DFT results

At the revPBE level, a neutral Cd-on-Te antisite (next to 4 Hg) in CdHg2Te3 (space group P3m1) (24-atom cell) shows a calculated maximum gap around the Fermi energy of 0.303 eV and a calculated HOMO-LUMO gap of 0.170 eV.
At the PET-OMat-S (machine-learned potential) level, Ni3PdSn4Zr4 (space group No. 215) shows a GH of 65.71 GPa, a polycrystalline Young's modulus (Hill) of 166.9 GPa, a max. Γ phonon freq. (computed cell) of 223.0 cm-1, a mixing enthalpy with respect to F-43m ZrNiSn and F-43m ZrPdSn of 8.527 meV atom⁻¹, a Poisson's ratio (Hill) of 0.270 and a longitudinal wave speed cL in a polycrystal of 5.171 km s⁻¹.